NiAs-type TiAs by r²SCAN -> cell volume per atom 18 Å³ per atom
sodium copper telluride NaCu₃Te₂ [C2/m] by r²SCAN -> cell volume per atom 22 Å³ per atom